Relaxed structures from a DFT study of S on O's site next to Sc on Hf's site in HfO2 (P21/c); at a 3-fold site of O

They can include metastable forms, forms that only their symmetry keeps from distorting, and reference structures, such as a clean host or a free molecule. Many lattices were held, and may come from another functional. Learned potentials proposed many of the starting structures, and made any amorphous part.

A supercell with the defect (31 Hf, 63 O, 1 S and 1 Sc atoms, charge +3), relaxed in r2SCAN:
96
Lattice="1.7293 0 -10.4475 9.3624 0 5.2101 -5.1136 -10.3633 0.0068" pbc="T T T"
O -1.387 -8.426 -9.154
Hf -2.59 -10.301 -8.918
O 4.358 -0.805 -8.664
O -0.748 -6.026 -8.648
O 1.157 -9.08 -7.958
O 1.057 -3.819 -7.942
O 1.616 -6.491 -7.764
O 1.575 -1.334 -7.735
S -1.259 -7.962 -7.573
O -1.646 -9.443 -6.986
O 3.348 -4.298 -7.018
Hf 0.082 -5.224 -6.849
Hf 5.063 -5.371 -6.738
Hf 5.234 -0.299 -6.742
Hf 2.198 -8.016 -6.322
Hf 7.312 -2.86 -6.318
Hf 2.237 -2.761 -6.266
O 3.904 -6.921 -6.042
O 3.939 -1.676 -6.031
O 0.593 -9.14 -5.335
O 5.869 -9.122 -5.305
O 0.747 -6.486 -5.26
O 0.664 -3.904 -5.338
O 5.713 -3.932 -5.316
O 6.218 -6.447 -5.109
O 6.274 -1.29 -5.127
O 1.131 -1.236 -5.12
O -2.211 -8.546 -4.532
O 2.881 -8.614 -4.404
O 8.022 -3.485 -4.381
O 2.929 -3.424 -4.382
Hf 9.724 -2.403 -4.197
Hf 4.621 -7.557 -4.127
Hf -0.452 -2.373 -4.139
Hf 4.66 -2.359 -4.115
Hf -0.467 -7.669 -4.021
Hf 1.774 -10.187 -3.692
Hf -3.356 -10.111 -3.693
Hf 1.711 -4.962 -3.712
Hf 6.811 -4.993 -3.69
O -1.644 -6.085 -3.464
O 3.391 -6.048 -3.482
O 8.622 -0.86 -3.46
O 3.496 -0.799 -3.439
O 0.197 -9.05 -2.693
O 5.281 -9.084 -2.721
O 0.146 -3.851 -2.732
O 5.31 -3.833 -2.709
O 0.676 -6.54 -2.527
O 5.636 -6.485 -2.537
O 0.707 -1.321 -2.516
O 5.792 -1.342 -2.512
O 2.477 -9.559 -1.78
O 2.438 -4.331 -1.832
O -2.622 -9.451 -1.748
O 7.561 -4.509 -1.693
Hf -0.895 -5.408 -1.541
Hf 4.167 -5.363 -1.54
Hf 4.208 -0.223 -1.522
Hf 9.315 -0.245 -1.524
Hf 1.36 -8 -1.103
Hf 1.311 -2.8 -1.113
Hf 6.43 -2.824 -1.08
Sc 6.001 -7.951 -1.026
O 8.197 -1.817 -0.867
O 3.078 -6.955 -0.848
O 3.045 -1.732 -0.832
O -2.046 -6.955 -0.737
O -0.257 -9.099 -0.105
O -0.251 -3.937 -0.116
O 4.846 -3.912 -0.114
O 4.722 -9.163 -0.043
O 0.314 -6.405 0.071
O 5.286 -6.404 0.129
O 0.225 -1.281 0.09
O 5.374 -1.258 0.083
O 2.006 -8.58 0.84
O 2.062 -3.407 0.798
O 7.159 -3.427 0.833
Hf -1.1 -7.524 1.078
Hf 3.74 -7.548 1.12
Hf 3.801 -2.375 1.063
Hf 0.936 -10.178 1.504
Hf 5.999 -4.958 1.511
Hf 0.943 -4.922 1.499
O 2.633 -5.99 1.787
O 7.786 -0.83 1.766
O 4.435 -8.998 2.525
O 4.427 -3.851 2.506
O 4.913 -6.509 2.73
O 4.968 -1.377 2.697
O 6.73 -4.386 3.432
O 1.658 -9.525 3.457
Hf 8.493 -0.215 3.676
Hf 5.538 -7.901 4.085
O 7.311 -1.773 4.365

A supercell with the defect (31 Hf, 63 O, 1 S and 1 Sc atoms, charge +3), relaxed in HSE06:
96
Lattice="1.7293 0 -10.4475 9.3624 0 5.2101 -5.1136 -10.3633 0.0068" pbc="T T T"
O -1.38 -8.435 -9.142
Hf -2.592 -10.309 -8.914
O -0.757 -6.041 -8.629
O 4.346 -0.826 -8.645
O 1.163 -9.08 -7.963
O 1.066 -3.821 -7.952
O 1.61 -6.489 -7.765
O 1.567 -1.331 -7.728
S -1.261 -7.983 -7.577
O -1.64 -9.448 -6.991
O 3.358 -4.279 -7.038
Hf 0.086 -5.217 -6.857
Hf 5.056 -5.37 -6.738
Hf 5.231 -0.305 -6.737
Hf 2.201 -8.02 -6.323
Hf 7.314 -2.862 -6.319
Hf 2.244 -2.759 -6.264
O 3.887 -6.899 -6.021
O 3.935 -1.668 -6.013
O 0.608 -9.143 -5.34
O 5.885 -9.126 -5.312
O 0.719 -6.487 -5.265
O 0.679 -3.902 -5.345
O 5.724 -3.933 -5.323
O 6.207 -6.452 -5.103
O 6.265 -1.293 -5.12
O 1.122 -1.237 -5.114
O -2.203 -8.551 -4.545
O 2.897 -8.634 -4.424
O 8.031 -3.5 -4.401
O 2.942 -3.438 -4.399
Hf 9.716 -2.404 -4.201
Hf 4.616 -7.552 -4.126
Hf -0.457 -2.371 -4.139
Hf 4.66 -2.359 -4.113
Hf -0.471 -7.668 -4.018
Hf 1.78 -10.187 -3.692
Hf -3.351 -10.109 -3.694
Hf 1.716 -4.955 -3.708
Hf 6.818 -4.994 -3.69
O 3.378 -6.066 -3.46
O -1.655 -6.099 -3.447
O 8.612 -0.879 -3.441
O 3.487 -0.812 -3.425
O 5.291 -9.084 -2.724
O 0.208 -9.049 -2.701
O 0.156 -3.852 -2.739
O 5.322 -3.833 -2.715
O 0.666 -6.537 -2.523
O 5.63 -6.482 -2.53
O 0.696 -1.317 -2.509
O 5.782 -1.338 -2.505
O 2.453 -4.307 -1.854
O 2.489 -9.538 -1.8
O -2.612 -9.433 -1.766
O 7.575 -4.483 -1.715
Hf -0.901 -5.408 -1.542
Hf 4.164 -5.362 -1.541
Hf 4.204 -0.22 -1.523
Hf 9.311 -0.245 -1.523
Hf 1.364 -7.998 -1.104
Hf 1.315 -2.798 -1.113
Hf 6.432 -2.823 -1.079
Sc 6.001 -7.951 -1.026
O 3.064 -6.933 -0.83
O 8.184 -1.795 -0.845
O 3.033 -1.71 -0.813
O -2.056 -6.944 -0.723
O -0.25 -9.091 -0.111
O -0.241 -3.935 -0.125
O 4.855 -3.909 -0.122
O 4.729 -9.16 -0.048
O 0.304 -6.406 0.075
O 5.28 -6.406 0.133
O 0.214 -1.284 0.098
O 5.363 -1.256 0.09
O 2.017 -8.597 0.821
O 2.077 -3.428 0.774
O 7.168 -3.443 0.817
Hf -1.103 -7.519 1.079
Hf 3.735 -7.547 1.118
Hf 3.797 -2.373 1.061
Hf 0.938 -10.175 1.505
Hf 6.001 -4.957 1.512
Hf 0.949 -4.922 1.496
O 2.621 -6.008 1.804
O 7.773 -0.847 1.784
O 4.444 -8.998 2.519
O 4.436 -3.853 2.499
O 4.9 -6.507 2.738
O 4.959 -1.376 2.704
O 1.67 -9.505 3.437
O 6.738 -4.371 3.416
Hf 8.49 -0.215 3.675
Hf 5.537 -7.899 4.08
O 7.3 -1.758 4.381

A supercell with the defect (31 Hf, 63 O, 1 S and 1 Sc atoms, charge +3), relaxed in PBEsol:
96
Lattice="1.7293 0 -10.4475 9.3624 0 5.2101 -5.1136 -10.3633 0.0068" pbc="T T T"
O -1.385 -8.431 -9.18
Hf -2.59 -10.292 -8.914
O 4.352 -0.812 -8.656
O -0.776 -6.058 -8.631
O 1.152 -9.081 -7.955
O 1.058 -3.82 -7.943
O 1.611 -6.489 -7.765
O 1.57 -1.336 -7.736
S -1.252 -7.929 -7.597
O -1.648 -9.429 -7
O 3.35 -4.296 -7.021
Hf 0.087 -5.223 -6.845
Hf 5.065 -5.376 -6.738
Hf 5.227 -0.295 -6.742
Hf 2.195 -8.019 -6.322
Hf 7.309 -2.863 -6.319
Hf 2.236 -2.764 -6.267
O 3.897 -6.917 -6.038
O 3.932 -1.67 -6.026
O 0.592 -9.137 -5.333
O 5.867 -9.122 -5.306
O 0.746 -6.483 -5.26
O 0.664 -3.902 -5.335
O 5.712 -3.929 -5.315
O 6.211 -6.444 -5.112
O 6.271 -1.288 -5.126
O 1.13 -1.234 -5.12
O -2.208 -8.547 -4.537
O 2.883 -8.616 -4.408
O 8.031 -3.498 -4.389
O 2.933 -3.427 -4.385
Hf 9.726 -2.396 -4.197
Hf 4.622 -7.553 -4.126
Hf -0.448 -2.367 -4.136
Hf 4.661 -2.352 -4.115
Hf -0.464 -7.666 -4.021
Hf 1.77 -10.182 -3.693
Hf -3.356 -10.103 -3.694
Hf 1.712 -4.957 -3.708
Hf 6.8 -4.985 -3.692
O -1.646 -6.088 -3.458
O 3.391 -6.052 -3.472
O 8.615 -0.865 -3.454
O 3.492 -0.801 -3.435
O 5.28 -9.081 -2.722
O 0.199 -9.049 -2.691
O 0.149 -3.85 -2.729
O 5.309 -3.832 -2.707
O 0.678 -6.54 -2.526
O 5.641 -6.488 -2.536
O 0.707 -1.32 -2.516
O 5.79 -1.342 -2.511
O 2.481 -9.555 -1.785
O -2.617 -9.446 -1.753
O 2.445 -4.327 -1.835
O 7.568 -4.497 -1.705
Hf -0.893 -5.413 -1.541
Hf 4.171 -5.371 -1.536
Hf 4.209 -0.228 -1.521
Hf 9.318 -0.248 -1.523
Hf 1.359 -8.004 -1.103
Hf 1.308 -2.805 -1.112
Hf 6.429 -2.827 -1.079
Sc 6.012 -7.96 -1.03
O 8.192 -1.81 -0.859
O 3.074 -6.951 -0.842
O 3.041 -1.729 -0.826
O -2.047 -6.949 -0.733
O -0.254 -9.102 -0.104
O -0.25 -3.938 -0.114
O 4.849 -3.915 -0.111
O 4.727 -9.162 -0.046
O 0.315 -6.405 0.071
O 5.291 -6.409 0.125
O 0.225 -1.279 0.09
O 5.373 -1.259 0.084
O 2.011 -8.583 0.837
O 2.067 -3.411 0.794
O 7.167 -3.432 0.828
Hf -1.096 -7.53 1.077
Hf 3.746 -7.544 1.118
Hf 3.803 -2.37 1.067
Hf 0.935 -10.175 1.506
Hf 5.999 -4.955 1.511
Hf 0.942 -4.92 1.498
O 2.631 -5.993 1.79
O 7.781 -0.834 1.774
O 4.437 -8.998 2.525
O 4.428 -3.852 2.508
O 4.913 -6.51 2.729
O 4.965 -1.376 2.698
O 6.734 -4.38 3.427
O 1.659 -9.521 3.452
Hf 8.495 -0.218 3.678
Hf 5.537 -7.905 4.089
O 7.305 -1.768 4.371

A supercell with the defect (31 Hf, 63 O, 1 S and 1 Sc atoms, charge +3), relaxed in RPBE:
96
Lattice="1.7293 0 -10.4475 9.3624 0 5.2101 -5.1136 -10.3633 0.0068" pbc="T T T"
O -1.392 -8.411 -9.157
Hf -2.583 -10.291 -8.919
O -0.741 -6.018 -8.67
O 4.38 -0.767 -8.695
O 1.147 -9.075 -7.952
O 1.04 -3.815 -7.93
O 1.629 -6.492 -7.766
O 1.59 -1.339 -7.742
S -1.249 -7.925 -7.566
O -1.656 -9.422 -6.963
O 3.325 -4.337 -6.979
Hf 0.07 -5.235 -6.838
Hf 5.069 -5.373 -6.739
Hf 5.236 -0.291 -6.748
Hf 2.195 -8.011 -6.319
Hf 7.311 -2.86 -6.316
Hf 2.23 -2.765 -6.266
O 3.935 -6.965 -6.082
O 3.949 -1.695 -6.063
O 0.573 -9.14 -5.329
O 5.852 -9.118 -5.297
O 0.767 -6.49 -5.263
O 0.648 -3.913 -5.326
O 5.697 -3.933 -5.307
O 6.232 -6.441 -5.118
O 6.288 -1.285 -5.137
O 1.143 -1.231 -5.129
O -2.23 -8.527 -4.512
O 2.846 -8.568 -4.363
O 8.004 -3.46 -4.342
O 2.904 -3.392 -4.346
Hf 9.729 -2.4 -4.194
Hf 4.625 -7.565 -4.129
Hf -0.446 -2.375 -4.139
Hf 4.66 -2.359 -4.118
Hf -0.468 -7.671 -4.027
Hf 1.769 -10.187 -3.694
Hf -3.358 -10.111 -3.692
Hf 1.708 -4.972 -3.714
Hf 6.802 -4.996 -3.686
O -1.623 -6.056 -3.497
O 3.423 -6.008 -3.524
O 3.517 -0.769 -3.469
O 8.647 -0.818 -3.5
O 5.269 -9.083 -2.713
O 0.184 -9.048 -2.684
O 0.133 -3.848 -2.723
O 5.297 -3.833 -2.699
O 0.692 -6.547 -2.537
O 5.649 -6.499 -2.544
O 5.806 -1.351 -2.522
O 0.722 -1.328 -2.524
O 2.411 -4.377 -1.793
O 2.448 -9.606 -1.741
O -2.64 -9.482 -1.717
O 7.529 -4.569 -1.646
Hf -0.891 -5.408 -1.544
Hf 4.172 -5.366 -1.539
Hf 4.21 -0.229 -1.523
Hf 9.318 -0.247 -1.525
Hf 1.361 -8.003 -1.105
Hf 1.308 -2.804 -1.113
Hf 6.433 -2.829 -1.08
Sc 6.005 -7.954 -1.027
O 3.108 -6.999 -0.888
O 8.229 -1.868 -0.912
O 3.067 -1.772 -0.865
O -2.027 -6.978 -0.764
O -0.265 -9.111 -0.1
O -0.266 -3.943 -0.104
O 4.833 -3.918 -0.104
O 4.713 -9.167 -0.038
O 0.33 -6.401 0.061
O 5.301 -6.402 0.119
O 0.239 -1.272 0.079
O 5.391 -1.259 0.073
O 2.032 -3.362 0.84
O 1.98 -8.54 0.878
O 7.14 -3.39 0.866
Hf -1.089 -7.53 1.072
Hf 3.744 -7.547 1.118
Hf 3.803 -2.376 1.065
Hf 0.936 -10.181 1.503
Hf 5.999 -4.958 1.51
Hf 0.938 -4.921 1.503
O 2.66 -5.95 1.748
O 7.814 -0.791 1.729
O 4.422 -8.995 2.534
O 4.413 -3.845 2.516
O 4.929 -6.512 2.717
O 4.983 -1.379 2.688
O 1.63 -9.566 3.497
O 6.709 -4.419 3.463
Hf 8.496 -0.214 3.677
Hf 5.539 -7.904 4.086
O 7.334 -1.808 4.333
